Calculated properties

cubic Nb₆RhGa (Pm3̄, no. 200) was studied in PET-OMat-S (machine-learned potential) (remark: without LO-TO splitting), where its highest zone-center phonon frequency equals 266 cm⁻¹.
orthorhombic Sr₂Ag (Pnnm, no. 58) was studied in MACE-MPA-0 (machine-learned potential) (remark: without LO-TO splitting), where its highest zone-center phonon frequency equals 115 cm⁻¹.
Within DFT-PBEsol, In3Ga2P2Sb3 (R3m) (remark: without LO-TO splitting) is found to have a highest zone-center phonon frequency of 311 cm⁻¹.
Within Stillinger-Weber (force field), CdZn2SeTe2 (P2) (-1.2% uniaxial strain along [010]) (remark: doubtful: it relaxed to a cell whose proportions differ from the given one's by over 8%; without LO-TO splitting) is found to have a highest zone-center phonon frequency of 269 cm⁻¹.
Within DFT-PBEsol, rhombohedral Pb₃Ge₅ (R3m, no. 160) (remark: without LO-TO splitting) is found to have a highest zone-center phonon frequency of 279 cm⁻¹.
trigonal LiIrS₂ (P3̄m1, no. 164) was studied in HISS (remark: without LO-TO splitting), where its highest zone-center phonon frequency equals 356 cm⁻¹.
Within DFT-PBEsol, monoclinic In₂GaAlP₄ (Pm, no. 6) (remark: without LO-TO splitting) is found to have a highest zone-center phonon frequency of 417 cm⁻¹.
Within DFT (r2SCAN), rhombohedral K₂BaMo₂O₈ (R3̄m, no. 166) (uniaxial ε_[11̄00] = +2%, ε_⊥ = 0) (remark: without LO-TO splitting) is found to have a highest zone-center phonon frequency of 917 cm⁻¹.